DFT results

Task: estimate the r2SCAN+rVV10 result for Ga3AsTeSe2 (Cm).
Answer: volume per atom 25.2 A^3/atom

Q: What does DFT (r2SCAN) give for K4CaF6 (R-3c)?
A: The formation energy per atom is -3.26 eV per atom.

Task: estimate the DFT (r2SCAN) result for a dilute La solute in orthorhombic Ti$_{2}$HfC$_{3}$ (Immm).
Answer: solution energy of La relative to its pure element 4.10 eV, E$_{sol}$(La) at the solubility limit 4.67 eV and relaxation volume of the La solute 13.0 Å^3

Task: estimate the hybrid DFT (HSE06) result for tetragonal InZn$_{2}$AgTe$_{4}$ (I$\bar{4}$).
Answer: calculated E$_{gap}$ 1.29 eV